Q: What does HLE16 give for GeLi2S3 [Cc]?
A: The mean electron mass is 2.10 m_e.

Q: What does SCAN give for ZrAgIn [F-43m] (remark: doubtful: the gap is so narrow that the bands may be inverted)?
A: The mean electron mass is 0.20 m_e.

Task: estimate the HSE06 result for BeCuAgSnTe4 [I-4].
Answer: mean electron mass 0.22 m_e

Task: estimate the mTASK result for Mg4GeSn [R-3m].
Answer: mean electron mass 0.23 m_e

Q: What does mBJ give for ILi2O6Y [R-3]?
A: The mean electron mass is 0.92 m_e.

Task: estimate the r2SCAN result for PbSeSnTe3Zn2 [Pm].
Answer: mean electron mass 0.25 m_e

Q: What does r2SCAN give for AgCu2Se4V [P-42m] (remark: doubtful)?
A: The mean electron mass is 2.03 m_e.

Q: What does HSE06 give for NaCaBN2 [I-4m2]?
A: The mean electron mass is 0.51 m_e.

Task: estimate the HSE06 result for Ag2BiGaO4 [P-3m1].
Answer: mean electron mass 0.40 m_e

Q: What does r2SCAN give for Ag2CaSe4Si [I222]?
A: The mean electron mass is 0.22 m_e.

Task: estimate the HSE06 result for Ac4N2Se3 [C2/m] (remark: doubtful: it relaxed to a cell whose proportions differ from the given one's by over 8%).
Answer: mean electron mass 0.89 m_e

Q: What does PBEsol give for AlF6Sc [Fm-3m] (remark: doubtful)?
A: The mean electron mass is 6.01 m_e.

Task: estimate the r²SCAN+rVV10 result for Mo4SeTe7 [Cm] (remark: doubtful).
Answer: mean electron mass 0.64 m_e

Q: What does r²SCAN+rVV10 give for SnGe3SeTe3 [Pm]?
A: The mean electron mass is 0.21 m_e.

Q: What does MS-PBEl give for Br4CsHfI2Rb [Cm] (remark: doubtful)?
A: The mean electron mass is 1.98 m_e.

Q: What does r2SCAN give for Be2HgZnS4 [P3m1]?
A: The mean electron mass is 0.29 m_e.

Q: What does r2SCAN give for Cs3PS4 [I-43m]?
A: The mean electron mass is 0.53 m_e.

Q: What does MN15-L give for Ag2Se2Sr [I4/mmm]?
A: The mean electron mass is 0.16 m_e.

Task: estimate the LDA result for LiYS2 [P-3m1].
Answer: mean electron mass 0.57 m_e

Task: estimate the PBEsol result for Mg6STe5 [Pm].
Answer: mean electron mass 0.21 m_e

Task: estimate the sX-LDA result for AlF5Li2 [P4/mmm] (remark: doubtful: the cell isn't fully relaxed).
Answer: mean electron mass 0.71 m_e

Q: What does r²SCAN+D4 give for CdKRbSe4Zn2 [Cm]?
A: The mean electron mass is 0.21 m_e.

Q: What does r2SCAN give for RbPN2 [I4/mcm]?
A: The mean electron mass is 0.45 m_e.

Task: estimate the r²SCAN+D3(BJ) result for ordered Hf0.5Ti0.5SiC2 [P3m1].
Answer: mean electron mass 0.60 m_e